Simulation summary

r2SCAN run on amorphous InGaZnO4, O atom (bonded to 1 In, 1 Ga and 2 Zn; 2.85 Å from the defect) at interstitial H (charge +1; as a hydroxyl; nearest metals Zn at 2.2 Å, In at 2.6 Å, Ga at 2.7 Å, In at 2.8 Å and Ga at 2.9 Å) (remark: not checked against measurements; a learned potential made the glass; without the cell's charged background, about 0.2 eV higher per unit of positive charge; with the core hole its sign may differ) finished: O 1s BE shift (initial state only) vs. mean O BE of the defect-free film = 0.56 eV, initial-state oxygen 1s core-electron binding energy minus that of the same atom without the defect = 0.00 eV